Calculated properties

* isolated neutral Zr–Lu atom pair, lowest electronic state found, positive if the Lu end is positive: scalar-relativistic r2SCAN dipole moment with the atoms 0.8 Å apart -1.22 D, dipole moment with the atoms 0.9 Å apart -0.26 D, dipole moment with the atoms 1 Å apart -0.07 D, dipole moment with the atoms 1.1 Å apart -0.27 D, dipole moment with the atoms 1.2 Å apart -0.42 D, dipole moment with the atoms 1.3 Å apart -0.34 D
* gaseous Hf(N(SiH3)2)(CH3)2Cp: ωB97X-D3(BJ) dipole moment μ 1.65 D
* isolated neutral Zr–Ta atom pair, lowest electronic state found, positive if the Ta end is positive: scalar-relativistic r2SCAN dipole moment with the atoms 0.8 Å apart -0.07 D, dipole moment with the atoms 0.9 Å apart -0.52 D, dipole moment with the atoms 1 Å apart -0.33 D, dipole moment with the atoms 1.1 Å apart -0.37 D, dipole moment with the atoms 1.2 Å apart -0.35 D, dipole moment with the atoms 1.3 Å apart -0.32 D
* gaseous TaF4(NCO): PBE0-D3(BJ) electric dipole moment 0.85 D, E_HOMO -10.05 eV, calculated energy difference between the LUMO and the HOMO 7.23 eV, zero-point vibrational energy (ZPVE) 58.9 kJ mol⁻¹, standard absolute molar entropy, 298 K 406 J/(mol K), ω of the strongest IR band (harmonic) 2385 cm^-1